Simulation summary

| Crystal | Space group | Case | Functional | Result | measured |
|---|---|---|---|---|---|
| Si4O7Te | Cmc21 | - | r2SCAN | mass per unit volume 2.12 g/cc; formation energy ΔEcp relative to the most competing phases 54 meV atom⁻¹; cohesive energy 6.01 eV atom⁻¹ | - |
| ThY2KSb2Te2 | R-3m | - | r²SCAN+rVV10 | mass per unit volume 6.00 g/cc; formation energy ΔEcp relative to the most competing phases 13 meV atom⁻¹; cohesive energy 4.77 eV atom⁻¹; density of states at the Fermi energy 0.23 per eV per atom | - |
| Li3Tl3Cu2In2S10 | C2 | - | r2SCAN | mass per unit volume 4.79 g/cc; formation energy ΔEcp relative to the most competing phases 9 meV atom⁻¹; cohesive energy 3.37 eV atom⁻¹ | - |
| Ir8MgBa7F48 | P1 | - | r2SCAN | mass per unit volume 6.23 g/cc | - |
| Zr4Hf4RbCsN10 | P2/m | - | r2SCAN | mass per unit volume 8.69 g/cc; formation energy ΔEcp relative to the most competing phases 30 meV atom⁻¹; cohesive energy 6.55 eV atom⁻¹; density of states at the Fermi energy 0.16 per eV per atom | - |
| GdCd7Zn8SbTe7Se8 | R3m | - | r²SCAN+rVV10 | mass per unit volume 5.65 g/cc; formation energy ΔEcp relative to the most competing phases 77 meV atom⁻¹; cohesive energy 2.82 eV atom⁻¹ | - |
| LaBO3 | C2/c | - | r2SCAN | mass per unit volume 5.21 g/cc; formation energy ΔEcp relative to the most competing phases 27 meV atom⁻¹; cohesive energy 7.05 eV atom⁻¹ | LaBO3 (high-temperature monoclinic, P21/m): density 5.12 g/cm³ (X-ray density) |
| Ba3TlF9 | R-3m | - | r2SCAN | mass per unit volume 5.70 g/cc; cohesive energy 4.76 eV atom⁻¹ | - |
| rock-salt LaAs | Fm-3m | - | r²SCAN+rVV10 | mass per unit volume 6.03 g/cc; cohesive energy 5.48 eV atom⁻¹; density of states at the Fermi energy 0.02 per eV per atom | cohesive energy 1039 kJ/mol (heats of formation) |
| TaTi4C3N2 | I4/mmm | - | r2SCAN | mass per unit volume 7.18 g/cc; formation energy ΔEcp relative to the most competing phases 19 meV atom⁻¹; cohesive energy 7.25 eV atom⁻¹; density of states at the Fermi energy 0.34 per eV per atom | - |
| Sn3Na4GeP4 | P3m1 | - | r²SCAN+rVV10 | mass per unit volume 3.66 g/cc; cohesive energy 3.13 eV atom⁻¹ | - |
| In4Ga2SbAs5 | Pmm2 | - | r2SCAN | mass per unit volume 5.51 g/cc; formation energy ΔEcp relative to the most competing phases 23 meV atom⁻¹; cohesive energy 3.05 eV atom⁻¹ | - |
| Zr2CN4 | P63/mmc | - | r2SCAN | mass per unit volume 4.73 g/cc; formation energy ΔEcp relative to the most competing phases -74 meV atom⁻¹; cohesive energy 6.73 eV atom⁻¹ | - |
| Al4Zn4Mg3Cu5LiSe16 | P1 | - | r2SCAN | mass per unit volume 4.59 g/cc; formation energy ΔEcp relative to the most competing phases 33 meV atom⁻¹; cohesive energy 3.52 eV atom⁻¹ | - |
| Ga3AlO6 | Pna21 | - | r²SCAN+rVV10 | mass per unit volume 5.64 g/cc; formation energy ΔEcp relative to the most competing phases 21 meV atom⁻¹; cohesive energy 5.42 eV atom⁻¹ | - |
| Pd3Ba2Ge | R-3m | - | r2SCAN | mass per unit volume 8.36 g/cc; formation energy ΔEcp relative to the most competing phases 146 meV atom⁻¹; cohesive energy 3.96 eV atom⁻¹; density of states at the Fermi energy 0.64 per eV per atom | - |
| HfCaN2 | Fd-3m | - | r2SCAN | mass per unit volume 7.90 g/cc; formation energy ΔEcp relative to the most competing phases 16 meV atom⁻¹; cohesive energy 6.31 eV atom⁻¹ | - |
| NaCu3S2 | R32 | no spin | r²SCAN+rVV10 | mass per unit volume 4.62 g/cc; cohesive energy 3.77 eV atom⁻¹ | - |
| Hg2Ag2Pd5Y | Cmmm | - | r2SCAN | mass per unit volume 11.75 g/cc; cohesive energy 3.53 eV atom⁻¹; density of states at the Fermi energy 0.299 per eV per atom | - |
| AlCuSi2As4 | P-42m | - | r²SCAN+rVV10 | mass per unit volume 4.44 g/cc; formation energy ΔEcp relative to the most competing phases 36 meV atom⁻¹; cohesive energy 3.92 eV atom⁻¹ | - |
| CuPt5Mn2 | Cmmm | - | r2SCAN | mass per unit volume 16.40 g/cc; formation energy ΔEcp relative to the most competing phases 15 meV atom⁻¹; cohesive energy 5.33 eV atom⁻¹; density of states at the Fermi energy 0.58 per eV per atom | - |
| Sn3Ni5Li | Cmcm | - | r2SCAN | mass per unit volume 8.81 g/cc; formation energy ΔEcp relative to the most competing phases 115 meV atom⁻¹; cohesive energy 3.96 eV atom⁻¹; density of states at the Fermi energy 0.42 per eV per atom | - |
| WSb6O12 | R-3 | - | r2SCAN | mass per unit volume 4.75 g/cc; formation energy ΔEcp relative to the most competing phases 109 meV atom⁻¹; cohesive energy 4.52 eV atom⁻¹ | - |
| Hf8Ga3Ge11BiTe | Amm2 | - | r2SCAN | mass per unit volume 10.30 g/cc; formation energy ΔEcp relative to the most competing phases 35 meV atom⁻¹; cohesive energy 4.94 eV atom⁻¹; density of states at the Fermi energy 0.25 per eV per atom | - |
| HgBa2Te2 | P4/nmm | - | r²SCAN+rVV10 | mass per unit volume 6.15 g/cc; formation energy ΔEcp relative to the most competing phases 69 meV atom⁻¹; cohesive energy 3.64 eV atom⁻¹ | - |
| β-TlB3O5 | - | - | r2SCAN | mass per unit volume 4.76 g/cc; formation energy ΔEcp relative to the most competing phases -6 meV atom⁻¹; cohesive energy 6.21 eV atom⁻¹ | - |
| GaFrTe2 | I4/mcm | - | r²SCAN+rVV10 | mass per unit volume 5.98 g/cc; formation energy ΔEcp relative to the most competing phases 55 meV atom⁻¹ | - |
| AgLiSiS3 | Cc | - | r²SCAN+rVV10 | mass per unit volume 3.30 g/cc; formation energy ΔEcp relative to the most competing phases 8 meV atom⁻¹; cohesive energy 3.97 eV atom⁻¹ | - |
| W7Ca8TeO32 | P-4 | - | r2SCAN | mass per unit volume 5.98 g/cc; formation energy ΔEcp relative to the most competing phases 7 meV atom⁻¹; cohesive energy 6.21 eV atom⁻¹ | - |
| Fe2NiSi | F-43m | - | r2SCAN | mass per unit volume 7.41 g/cc; formation energy ΔEcp relative to the most competing phases 13 meV atom⁻¹; cohesive energy 4.97 eV atom⁻¹; density of states at the Fermi energy 0.43 per eV per atom | - |
| VZn | Cmme | - | r2SCAN | mass per unit volume 7.15 g/cc; formation energy ΔEcp relative to the most competing phases 23 meV atom⁻¹; cohesive energy 3.12 eV atom⁻¹; density of states at the Fermi energy 0.49 per eV per atom | - |
| Pt9Mg16 | F-43m | - | r2SCAN | mass per unit volume 8.12 g/cc; formation energy ΔEcp relative to the most competing phases 56 meV atom⁻¹; cohesive energy 3.86 eV atom⁻¹; density of states at the Fermi energy 0.30 per eV per atom | - |